{"formula": "orthorhombic calcium tantalum oxynitride (CaTaO2N)", "sg": "P212121, No. 19", "xc": "r2SCAN+rVV10", "heat of formation [eV/atom]": -2.73}
{"formula": "orthorhombic BaCdSb2", "sg": "Imm2, No. 44", "xc": "HSE06+D3", "heat of formation [eV/atom]": -0.77}
{"formula": "Mg2HgTe3", "sg": "I-4m2", "xc": "r2SCAN+rVV10", "heat of formation [eV/atom]": -0.73}
{"formula": "rhombohedral PdSb6", "sg": "R-3, No. 148", "xc": "r²SCAN", "heat of formation [eV/atom]": -0.06}